First-principles data

According to PBEsol, interstitial B at the 1/2⟨110⟩ 60° dislocation in Ir [Fm-3m] (Burgers vector 1/2⟨110⟩, line along ⟨110⟩, glide plane (111), one defect per 8.1 Å of line) has a distance between B and its closest neighboring atom at the core of 2.06 angstrom, a Löwdin charge on B at the dislocation core of -0.84 e, a core-centre distance of the minimum-energy site of 3.3 angstrom and a percentage excess in Voronoi volume at its preferred site in the pristine core of 5.5 %.